DFT results

Zn substituting for Al at the 180° domain wall on (10-10) in wurtzite AlN (IDB* zigzag wall, q = -1, 185 Å² of wall per defect, wall kept planar as it moves) was studied in LDA on r2SCAN+rVV10 geometries (remark: not checked against measurements; uncorrected for its images' field, which can attract the wall), where its energy barrier for the domain wall to step through the defect in the easier direction equals 5.405 eV, its activation energy for the domain wall to step through the defect (harder direction) equals 5.620 eV, its highest overall energy barrier for domain-wall motion past the defect in the easier direction equals 5.874 eV and its ΔE_barrier for the DW to pass the defect, overall, harder direction equals 5.895 eV.